formula & space group & case & theory & computed VBM–CBM gap [eV] \\
\hline
AcFeO6Br & P312 & - & rSCAN & 0.00 \\
InAl4N4As & I-4 & - & HSE06 hybrid DFT & 2.59 \\
VWS4 & Cmm2 & on the lattice of WMoS4 & DFT-LDA & 0.00 \\
C$_{5}$FeO$_{5}$ & C2/c & - & optB88-vdW & 3.60 \\